DFT results

| Compound | Symmetry | Theory | Remark | Theoretical bandgap energy [eV] |
|---|---|---|---|---|
| ordered Cs₀.₅Rb₀.₅Cl₀.₅I₀.₅ | R3m | HSE06@PBE | - | 4.7 |
| LuTaO4 | P-4m2 | GW (G0W0@PBE) | doubtful | 2.2 |